1. Cmcm SrSn(010) on Pmmn CuTe(001): r2SCAN+rVV10 W_sep 0.89 J/m2, shortest nearest-neighbour distance across the interface 3.20 Å, junction contact potential -2.57 eV
2. RuSi (100)/SrTe (100) junction: r2SCAN+rVV10 W_sep 1.46 J/m2, shortest nearest-neighbour distance across the interface 2.70 Å, dipole-induced potential shift at the interface 0.83 eV
3. Ta (100)/Ba2ZnBi2 (010) junction: r2SCAN+rVV10 (remark: this method failed a lab check: work of separation) W_sep 1.30 J/m2
4. TiAl (101)/monoclinic HfZrO4 (10-2) [ferroelectric hafnia (210)] junction: r2SCAN+rVV10 (remark: this method failed a lab check: work of separation) W_sep 1.85 J/m2
5. Sn(100) on HfGeO4(112) (scheelite structure): r2SCAN+rVV10 (remark: this method failed a lab check: a work of adhesion's change between two substrates) W_sep 1.10 J/m2, work of adhesion (lesser of the work of separation and twice the metal surface energy) 1.10 J/m2, contact angle (CA) 31 °
6. YP (100)/K2PtCl4 (111) junction: r2SCAN+rVV10 (remark: this method failed a lab check: work of separation) W_sep 0.61 J/m2
7. Cm AlGa3N4(010) [wurtzite (11-20)] on P-4m2 AlGaAs2(100) [zincblende (110)]: r2SCAN+rVV10 W_sep 1.30 J/m2, shortest nearest-neighbour distance across the interface 1.86 Å, dipole-induced potential shift at the interface -0.34 eV
8. Ir(111) on Ta2C(01−12) (anti-CdI2 structure): r2SCAN+rVV10 (remark: this method failed its lab check) W_sep 4.74 J/m2, work of adhesion (lesser of the work of separation and twice the metal surface energy) 4.74 J/m2, contact angle (CA) 51 °
9. Mo(110) on KBr(110) (rock salt structure): r2SCAN+rVV10 (remark: this method failed a lab check: a work of adhesion's change between two substrates) W_sep 0.58 J/m2, work of adhesion (lesser of the work of separation and twice the metal surface energy) 0.58 J/m2, contact angle (CA) 146 °
10. cubic ZnS (100)/Sb2Se3 (100) junction: r2SCAN+rVV10 W_sep 0.32 J/m2, shortest nearest-neighbour distance across the interface 2.49 Å, dipole-induced potential shift at the interface 0.79 eV
11. Sr (0001)/Sb (0001) junction: r2SCAN+rVV10 W_sep 1.26 J/m2, shortest nearest-neighbour distance across the interface 3.38 Å, junction contact potential -1.50 eV
12. CdBr2 (0001) [4H polytype]/cubic HfO2 (111) junction: r2SCAN+rVV10 W_sep 0.24 J/m2, shortest nearest-neighbour distance across the interface 3.25 Å, dipole-induced potential shift at the interface -0.14 eV
13. Si-terminated Mo5Si3 (110) (W5Si3 type) with a Cu (001) overlayer: r2SCAN+rVV10 W_sep 3.19 J/m2, work of adhesion (lesser of the work of separation and twice the metal surface energy) 3.19 J/m2, contact angle (CA) 54 °, interfacial distance 1.38 Å
14. Co2AlSi2 (01-11)/CuGaSe2 (110) junction: r2SCAN+rVV10 (remark: this method failed a lab check: work of separation) W_sep 1.48 J/m2
15. Fd-3m NdPt2(111) on P-3m1 La2O2S(0001): r2SCAN+rVV10 (remark: this method failed a lab check: work of separation) W_sep 1.33 J/m2
16. Pna21 MgSiN2(100) on Fd-3m Ge(100): r2SCAN+rVV10 W_sep 1.63 J/m2, shortest nearest-neighbour distance across the interface 1.89 Å, dipole-induced potential shift at the interface -0.31 eV
17. Pbcn V2C(010) on P63mc AlN(10-10): r2SCAN+rVV10 (remark: this method failed a lab check: work of separation) W_sep 3.52 J/m2
18. Nb2O5 (111) (B-type pentoxide type) with a CuPd (110) overlayer: r2SCAN+rVV10 (remark: this method failed a lab check: a work of adhesion's change between two substrates) W_sep 1.08 J/m2, work of adhesion (lesser of the work of separation and twice the metal surface energy) 1.08 J/m2, contact angle (CA) 117 °
19. AlGaAs2 (112) [zincblende (110)]/Lu2O3 (110) junction: r2SCAN+rVV10 W_sep 0.86 J/m2, shortest nearest-neighbour distance across the interface 1.77 Å, dipole-induced potential shift at the interface 1.26 eV
20. KHoS2 (10-14)/AgAlO2 (10-10) junction: r2SCAN+rVV10 W_sep 0.86 J/m2, shortest nearest-neighbour distance across the interface 2.27 Å, dipole-induced potential shift at the interface -0.62 eV
21. Ru(0001) on ZrN(110) (rock salt structure): r2SCAN+rVV10 W_sep 3.56 J/m2, work of adhesion (lesser of the work of separation and twice the metal surface energy) 3.56 J/m2, contact angle (CA) 84 °, interfacial distance 2.19 Å
22. InGaSb2 (100) [zincblende (110)]/TiNb3O6 (10-11) junction: r2SCAN+rVV10 W_sep 0.87 J/m2, shortest nearest-neighbour distance across the interface 2.15 Å, dipole-induced potential shift at the interface 0.01 eV
23. ZrN (100)/TiH2 (112) junction: r2SCAN+rVV10 W_sep 1.86 J/m2, shortest nearest-neighbour distance across the interface 2.23 Å, junction contact potential -1.19 eV
24. AlGaAs2 (112) [zincblende (110)]/CuGaSe2 (110) junction, fit 2: r2SCAN+rVV10 W_sep 1.44 J/m2, smallest atom-to-atom distance between the two slabs 2.33 Å, dipole-induced energy shift at the interface -0.06 eV
25. VN (100)/GeSb2Te4 (0001) junction: r2SCAN+rVV10 (remark: this method failed a lab check: work of separation) W_sep 0.51 J/m2
26. AgInTe2 (001)/orthorhombic BaTiO3 (100) junction: r2SCAN+rVV10 W_sep 0.36 J/m2, shortest nearest-neighbour distance across the interface 2.14 Å, dipole-induced potential shift at the interface 2.68 eV
27. CoAl(110) on SrF2(111) (fluorite structure): r2SCAN+rVV10 (remark: this method failed a lab check: a work of adhesion's change between two substrates) W_sep 0.44 J/m2, work of adhesion (lesser of the work of separation and twice the metal surface energy) 0.44 J/m2, contact angle (CA) 147 °
28. I4/mmm WSi2(001) on P63/mmc Re(10-10): r2SCAN+rVV10 W_sep 4.91 J/m2, shortest nearest-neighbour distance across the interface 2.30 Å, junction contact potential -0.17 eV
29. K (100)/Ta3N5 (110) junction: r2SCAN+rVV10 (remark: this method failed a lab check: work of separation) W_sep 0.87 J/m2
30. Pnnm FeSe2(101) on I-42d CuAlSe2(101): r2SCAN+rVV10 W_sep 0.37 J/m2, shortest nearest-neighbour distance across the interface 2.32 Å, dipole-induced potential shift at the interface -0.16 eV
31. Nb2O5 (100)/Ag2SO4 (001) junction: r2SCAN+rVV10 W_sep 1.14 J/m2, shortest nearest-neighbour distance across the interface 2.27 Å, dipole-induced potential shift at the interface 1.27 eV
32. TaAs2 (20-1)/AlInP2 (100) [zincblende (110)] junction: r2SCAN+rVV10 (remark: this method failed a lab check: work of separation) W_sep 1.17 J/m2